{"formula": "KIF2", "sg": "R-3m", "xc": "PBE", "ρ [g/cm3]": 3.07, "cohesive energy [eV/atom]": 2.99}
{"formula": "Mn2FeGe", "sg": "Cmcm", "xc": "r2SCAN", "ρ [g/cm3]": 7.65, "E_compound − E_competing phases [meV/atom]": 41, "cohesive energy [eV/atom]": 3.85, "total density of states (TDOS) at EF [per eV per atom]": 0.57}
{"formula": "RbVP2S7", "sg": "C2", "xc": "r2SCAN+rVV10", "ρ [g/cm3]": 2.68, "E_compound − E_competing phases [meV/atom]": -27, "cohesive energy [eV/atom]": 3.89}
{"formula": "tricalcium diphosphide", "sg": "I-42d", "case": "no spin", "xc": "r2SCAN", "ρ [g/cm3]": 2.24, "cohesive energy [eV/atom]": 3.60, "measured": "Ca3P2 (tetragonal): density = 2.51 g/cm³ (288 K)"}